Formula, Symmetry, Case, Method, Effective mass of electrons [m0]
Ba₂F₆Sr, P3̄m1, +2.25% shear strain between [0001] and [11-20], optB88-vdW, 0.48
HgBe3S4, Pm, at 4.5 GPa, GGA-PBEsol, 0.43
Si3As4, P-43m, on the lattice of Ge3As4, LDA, 0.30
O₆Si₂Zr, C222, -, GGA-PBE, 0.65